Computed values

1. (100) In3NAs2 surface in No. 44, 8.0 Å slab: PET-OMAD-S (machine-learned potential) surface formation energy 0.5 J m⁻²
2. stishovite (silica), (001) surface plane, 6.7 Å slab: DFT (PBE) surface formation energy 2.7 J m⁻²; vs measured: SiO2 (amorphous): mean surface energy = 0.26 J/m² (296 K, total surface energy, anhydrous, heat of solution)
3. ScIn2AlN4 in Cm, (010) surface, 6.8 Å film: DFT (PBE) (remark: doubtful: it includes the strain energy of another functional's geometry) surface formation energy 1.4 J m⁻²
4. (10-10) GaSc2N3 surface in No. 164, 8.2 Å slab: PET-OMAD-S (machine-learned potential) surface formation energy 2.8 J m⁻²
5. TiTaW2 in Cmm2, (010) surface, 9.0 Å film: EAM (force field) surface formation energy 2.1 J m⁻²
6. (010) ordered Sn0.5Ge0.5O2 surface in No. 65, 6.6 Å slab: DFT (PBE) (remark: doubtful: it includes the strain energy of another functional's geometry) surface formation energy 0.7 J m⁻²
7. (010) ordered Ta0.5Nb0.5Al3 surface in No. 12, 9.6 Å slab: SevenNet-0 (machine-learned potential) surface formation energy 1.5 J m⁻²
8. K2Be2AsP in P-6m2, (11-20) surface, 7.6 Å film: DFT (PBEsol) surface formation energy 0.6 J m⁻²
9. HfTiSi2 in Pmn21, (100) surface, 3.7 Å film: PW91 (remark: doubtful: it includes the strain energy of another functional's geometry) surface formation energy 1.9 J m⁻²
10. (0001) hexagonal sodium bismuthide surface in No. 194, 5.6 Å slab: PET-MAD-S 1.6 (machine-learned potential) surface formation energy 0.3 J m⁻²
11. (11-20) NbHfN2 surface in No. 187, 6.1 Å slab: DFT (PBE) surface formation energy 2.3 J m⁻²
12. HfVNiSi2 in I-4m2, (100) surface, 7.5 Å film: RPBE (remark: doubtful: it includes the strain energy of another functional's geometry) surface formation energy 1.8 J m⁻²
13. (010) AlGaInN3 surface in No. 8, 8.1 Å slab: DFT (PBE) (remark: doubtful: it includes the strain energy of another functional's geometry) surface formation energy 1.7 J m⁻²
14. (11-20) AlInCdO4 surface in No. 160, 6.6 Å slab: DFT (PBEsol) surface formation energy 0.9 J m⁻²
15. (110) CuAl surface in No. 123, 11.8 Å slab: EAM (force field) surface formation energy 1.4 J m⁻²
16. W2Ni3Si in P63/mmc, (10-10) surface, 4.1 Å film: SevenNet-l3i5 (machine-learned potential) surface formation energy 3.1 J m⁻²
17. GdScO3 in Pnma, (100) surface, 11.5 Å film: DFT (PBE) surface formation energy 1.1 J m⁻²
18. (110) chalcopyrite copper indium sulfide surface in No. 122, 7.9 Å slab: DFT (PBE) surface formation energy 0.4 J m⁻²
19. (010) W2VN3 surface in No. 38, 5.7 Å slab: DFT (PBE) surface formation energy 2.1 J m⁻²
20. (010) Al2GeSiO7 surface in No. 8, 3.9 Å slab: SCAN (remark: doubtful: it includes the strain energy of another functional's geometry) surface formation energy 2.4 J m⁻²
21. W2MoSi6 in C222, (001) surface, 13.2 Å film: DFT (PBEsol) surface formation energy 2.3 J m⁻²
22. YScN2 in P4/mmm, (110) surface, 7.1 Å film: DFT (PBEsol) (remark: doubtful: it includes the strain energy of another functional's geometry) surface formation energy 1.1 J m⁻²
23. ZnSnO3 in C2/m, (100) surface, 6.3 Å film: rigid-ion Morse (force field) surface formation energy 1.0 J m⁻²
24. (111) face-centered cubic palladium surface, 11.4 Å slab: EAM (force field) surface formation energy 1.2 J m⁻²; vs measured: Pd (fcc, Fm-3m): mean surface energy = 2.1 J/m²
25. (100) C38-type manganese aluminum germanide surface, 5.8 Å slab: DFT-LDA (remark: doubtful: it includes the strain energy of another functional's geometry) surface formation energy 1.8 J m⁻²
26. (10-10) Re2C surface in No. 194, 9.9 Å slab: DFT (PBEsol) (remark: doubtful: it includes the strain energy of another functional's geometry) surface formation energy 4.2 J m⁻²
27. (100) In3Sc2YN6 surface in No. 12, 7.0 Å slab: DFT (PBEsol) surface formation energy 1.2 J m⁻²
28. (010) MoZr3C4 surface in No. 12, 8.1 Å slab: DFT (PBEsol) surface formation energy 3.1 J m⁻²
29. CoNiTe4 in P-3m1, (10-10) surface, 6.6 Å film: DFT (PBE) surface formation energy 0.4 J m⁻²
30. (100) FeB-type hafnium monosilicide surface, 13.6 Å slab: WC (remark: doubtful: it includes the strain energy of another functional's geometry) surface formation energy 2.7 J m⁻²
31. (11-20) SnCdSb2 surface in No. 160, 7.1 Å slab: PET-OMat-S (machine-learned potential) surface formation energy 0.3 J m⁻²
32. (0001) ilmenite-type cadmium metastannate surface, 20.0 Å slab: MACE-MPA-0 (machine-learned potential) surface formation energy 0.6 J m⁻²